Crystal	Symmetry	Functional	Result
Pd3Pt3Ga2	Pmmm	r2SCAN	reflectance (450 nm) 62 %; reflectance (550 nm) 65 %; reflectance (633 nm) 63 %; reflectance (650 nm) 63 %
NbMnFeSn	F-43m	HSE06	theoretical band gap 0.0 eV
SiTe	Cmc2₁	r2SCAN+rVV10	elastic constant (C11) 113 GPa; elastic constant (C12) 20.9 GPa; elastic constant (C13) 4.8 GPa; elastic constant (C22) 27.2 GPa; elastic constant (C23) 6.1 GPa; elastic constant (C33) 101 GPa
Ti2CuZn	Fm-3m	r2SCAN	absorption of a small sphere in water (400 to 700 nm) 17 μm²/μm³; absorption of a small sphere in water (700 to 1350 nm) 6.6 μm²/μm³
ScAgAl	P-62m	r2SCAN	quadrupole coupling size (Al) 4.64 MHz; highest NQR line (Al) 1.24 MHz
Co3AsO8	C2/m	r2SCAN+U shifted to the HSE06 gap	theoretical onset above band gap 0.06 eV; onset of direct absorption at 10 per μm 2.99 eV; direct absorption at 589 nm 0.00 per μm; efficiency of an ideal solar cell 0.5 μm thick by direct absorption 9.3 %
orthorhombic benzene (C₆H₆)	-	r2SCAN+rVV10	shear modulus 4.6 GPa; Young's modulus 12.0 GPa; Poisson ratio 0.29; density 1.17 g/cm³; hydrostatic bulk modulus 9.7 GPa; universal anisotropy index 2.0
Fe₃NbV₂(PO₄)₆	R3	r2SCAN+U	field gradient Vzz (Nb) -1.33 ×10²¹ V/m²; field gradient's asymmetry (Nb) 0.00; quadrupole coupling size (Nb) 10.3 MHz; highest NQR line (Nb) 1.72 MHz
La₁₂GeSi₆	Im-3	r2SCAN	mean Bader charge (La) 0.96 e; mean Bader charge (Ge) -2.08 e; mean Bader charge (Si) -1.49 e
Fr₂LiAlP₂	Ibam	r2SCAN+rVV10	theoretical least direct gap 1.96 eV; theoretical band gap with spin-orbit coupling 1.80 eV; theoretical least direct gap with spin-orbit coupling 1.91 eV
ScMnCu₄Zn₂	P4/mmm	r2SCAN	plasma frequency 4.73 eV; rms Fermi velocity 5.17 ×10⁵ m/s; resistivity times mean free path 12.3 ×10⁻¹⁶ Ω m²; lowest plasma frequency 3.55 eV; highest plasma frequency 5.23 eV; resistivity times mean free path along best axis 10.2 ×10⁻¹⁶ Ω m²
TiTa4W	C2/m	r2SCAN	volume 17 Å³ per atom